Simulation summary

crystal & system & functional & remark & mean d_O-Al at the adsorbate-surface interface [angstrom] & Bader charge of the largest adsorbed moiety of a molecule, averaged over the molecules [e] & Δμz of the cell relative to the uninhibited surface, with z along the outward normal and positive meaning positive end outward [e Å] \\
\hline
amorphous Al2O3 with 7.2×10¹⁴ OH/cm² & full inhibitor layer of acetylacetone (enol) (bound by Hacac + OH* → C5H7O2* + H2O), grafting density 3.6 molecules/nm², 1.11 nm² simulation cell & r2SCAN+rVV10 & one patch of a glass that a learned potential made; the slab has a lower form & 1.92 & -0.90 & 1.11 \\